Formula & Symmetry & Functional & Enthalpy of formation [eV/atom] \\
\hline
MgSrBaSi2O7 & P21, monoclinic & SevenNet-0 (machine-learned potential) & -3.02 \\